Calculated properties

tetragonal La2O2Zn (I4/mmm), point defect V_O^{0}, 25-atom cell, from the pure elements
functional: PBEsol
defect formation enthalpy ΔH_f: 5.8 eV

monoclinic Mo2N4TaW (C2), point defect C_i^{0}, 24-atom cell, from the pure elements
functional: PBEsol
defect formation enthalpy ΔH_f: 3.7 eV

orthorhombic CdHgSTe (I2_12_12_1), point defect V_Hg^{0}, 32-atom cell, from the pure elements
functional: N12
remark: doubtful: it includes the strain energy of another functional's geometry
defect formation enthalpy ΔH_f: 1.9 eV

HfZr (P-6m2), neutral Hf vacancy, under +3% of biaxial strain in the (0001) plane, 36-atom cell, Hf-rich
functional: PBEsol
defect formation enthalpy ΔH_f: 2.4 eV